First-principles data

[r2SCAN+rVV10 with HSE06 band edges] MgCl2/Sb2Te3 van der Waals heterostructure (remark: this method failed a lab check: barrier for holes): VBO (bottom layer − the top layer) = 4.05 eV
[r2SCAN+rVV10 with HSE06 band edges] WSeTe on ZrSeS (remark: unreliable, as it has next to no gap; this method failed a lab check: barrier for holes): VBO (bottom layer − the top layer) = -1.27 eV
[r2SCAN+rVV10 with HSE06 band edges] BN/PdSe2 van der Waals heterostructure (remark: this method failed a lab check: barrier for holes): VBO (bottom layer − the top layer) = 0.780 eV
[r2SCAN+rVV10 with HSE06 band edges] PtS2 on BiI3 (remark: this method failed a lab check: barrier for holes): VBO (bottom layer − the top layer) = 0.0357 eV
[r2SCAN+rVV10 with HSE06 band edges] WTeS on Mo0.5W0.5Te2 (remark: this method failed a lab check: barrier for holes): VBO (bottom layer − the top layer) = 1.03 eV
[r2SCAN+rVV10 with HSE06 band edges] MoSeS/Cu2WS4 van der Waals heterostructure (remark: this method failed a lab check: barrier for holes): VBO (bottom layer − the top layer) = -0.0488 eV
[r2SCAN+rVV10 with HSE06 band edges] SnSe2/phosphorene van der Waals heterostructure (remark: unreliable, as it has next to no gap; this method failed a lab check: barrier for holes): VBO (bottom layer − the top layer) = 0.977 eV
[r2SCAN+rVV10 with HSE06 band edges] TeO2/MoS2 van der Waals heterostructure (remark: this method failed a lab check: barrier for holes): VBO (bottom layer − the top layer) = 0.405 eV